Within SG4, BaMgAg intermetallic [P-6m2, no. 187] is found to have an in-plane ρλ product of 14.88 10⁻¹⁶ Ω m² and a ρ × λ parallel to the c axis of 23.88 10⁻¹⁶ Ω m².